Formula  Space group  Theory  Result
C8H7ClO2S  P21/c  r²SCAN+rVV10  electron mass (along b) 1.5 m_e; electron mass (at 29° from a) 2.4 m_e; electron mass (at 29° from the normal to the ab plane) 2.8 m_e
RbNiVS3  P21/m  r2SCAN  volume 20.9 Å³ per atom
Eu2Os2Si2B  C2/m  r2SCAN  resistivity times mean free path along worst axis 39.9 ×10⁻¹⁶ Ω m²
Mg3Pt12Cu  P4/mmm  r2SCAN  absorption of a small sphere in water (400 to 700 nm) 15 μm²/μm³; absorption of a small sphere in water (700 to 1350 nm) 3.2 μm²/μm³
Ag2MnSnS4  Pmn21  r2SCAN  bulk over shear modulus 3.92; longitudinal sound speed 4.06 km/s; transverse sound speed 1.77 km/s; mean sound speed 2.00 km/s; Debye temperature 208 K; minimum lattice thermal conductivity 0.51 W/(m K)
ZrPtGa  P-62m  r2SCAN  states at the Fermi level per eV per atom of its element (Zr 4d) 0.35; states at the Fermi level per eV per atom of its element (Pt 5d) 0.096; states at the Fermi level per eV per atom of its element (Ga 4s) 0.010; states at the Fermi level per eV per atom of its element (Ga 4p) 0.11
KGd(SO4)2  P-1  r2SCAN  mean Bader charge (K) 0.90 e; mean Bader charge (Gd) 2.34 e; mean Bader charge (S) 4.10 e; mean Bader charge (O) -1.43 e
Na3Pm2BiSe6  C2/m  r²SCAN+rVV10  distance to the next valence band 0.01 eV
KAgSO4  P31c  r2SCAN  field gradient Vzz (S) -0.53 ×10²¹ V/m²; field gradient's asymmetry (S) 0.00; quadrupole coupling size (S) 0.891 MHz; highest NQR line (S) 0.445 MHz
Ca3HgBr8  R-3m  HSE06  theoretical band gap 2.83 eV
CaGeS2  Pmc21  r2SCAN  distance to the next valence band 0.05 eV
PbNiAtO6  P312  r²SCAN+U  largest spin moment within a sphere 1.69 μB
Tl3CeSc2S6  C2/m  r²SCAN+rVV10  electron mass (at 9° from the normal to the ab plane) 0.91 m_e; electron mass (at 9° from a) 1.6 m_e; electron mass (along b) 2.2 m_e
Pt7Cu4  P1  r2SCAN  nearest neighbours (Pt–Cu) 2.62 Å; nearest neighbours (Pt–Pt) 2.63 Å
La2Zn2In  P4/mbm  r2SCAN  electrons per atom (filled shells, La 5d) 2.5; band centre from the Fermi level (filled shells, La 5d) -1.49 eV; electrons per atom (filled shells, La 4f) 0.1; band centre from the Fermi level (filled shells, La 4f) -1.00 eV; electrons per atom (filled shells, Zn 3d) 9.9; band centre from the Fermi level (filled shells, Zn 3d) -7.26 eV
Hf6Pd7Ga16  Fm-3m  r2SCAN  nearest neighbours (Pd–Ga) 2.52 Å; nearest neighbours (Hf–Ga) 2.82 Å